DFT-r2SCAN gives TiNb2Rh [P4mm] a real permittivity ε′ at 633 nm of -9.1 and an Im(ε) at 633 nm of 26.

r2SCAN+rVV10 predicts that Na2Tl2OBr2 [I4/mmm] has an electron density-of-states effective mass of 1.5 mₑ, an effective density of states in the conduction band at 300 K of 4.6e+19 cm^-3, a CB1–CB2 separation of 0.12 eV, a mh* of 4.7 mₑ, an effective hole mass for density of states calculations of 7.6 mₑ and an effective density of states for holes at T = 300 K of 5.3e+20 cm^-3.

DFT-r2SCAN predicts that Pd5PtAu6 [Immm] has a theoretical energy gap of 0.00 eV.

DFT-r2SCAN predicts that YbHg2 [P6/mmm] has an ε2 at 0.5 eV excluding the intraband (Drude) term of 91, an ε2 at 0.75 eV excluding the intraband (Drude) term of 63, an ε2 at 1 eV excluding the intraband (Drude) term of 47, an ε2 at 1.25 eV excluding the intraband (Drude) term of 32, an ε2 at 1.5 eV excluding the intraband (Drude) term of 23 and an ε2 at 2 eV excluding the intraband (Drude) term of 15.